{"formula": "amorphous HfO2 with 6.7 OH groups/nm²", "case": "surface O atom (bonded to 2 Hf, and to Hf of the adsorbate; 2.0 Å below the adsorbate-free surface's top heavy atom) beside the adsorbed product of the step O-H* + O-HfCl3* → (O)2HfCl2* + HCl (earlier: HfCl4 binds at O-H and loses Cl as HCl), surface coverage 0.84 nm⁻²", "xc": "r²SCAN+rVV10", "remark": "one small patch, and a learned potential made the glass; the product may have lower forms", "minimum O–Hf bond length [Å]": 2.01, "O-Hf bond length (max) [Å]": 2.04, "O(surface)-Hf(adsorbate) bond distance [Å]": 2.24}